Computed values

- ordered CoPSe0.25S0.75 (R3): PBEsol lowest optical phonon at the zone centre (negative if imaginary) 178.5 cm⁻¹, mean electronic relative permittivity 21.14, long-wavelength refractive index (mean over directions) 4.598